DFT results

[r2SCAN+rVV10] 180° ferroelectric domain wall lying in the (31-40) plane of wurtzite LiI, IDB* with kinks 3.5 u.c. apart, migration step = shift of the existing kinks: avg. Li bond length, mid-domain = 2.752 Å, Li mean bond length (domain wall) = 2.753 Å, average Li bond length in the activated state for wall propagation = 2.748 Å
[r2SCAN+rVV10] (11-20) 180° domain wall in R3c LiNbO3, Y DW, biaxial strain ⊥ Ps: +2%: avg. Li bond length, mid-domain = 2.173 Å, avg. Nb bond length, mid-domain = 2.009 Å, Li mean bond length (domain wall) = 2.185 Å, Nb mean bond length (domain wall) = 1.999 Å, average Li bond length in the activated state for wall propagation = 2.166 Å, average Nb bond length in the activated state for wall propagation = 2.000 Å